Crystal & Space group & Method & Closest Mg–F contact distance [Å] & Closest Hg–F contact distance [Å] \\
\hline
Mg2HgF6 & P-31m & r2SCAN meta-GGA & 1.98 & 2.32 \\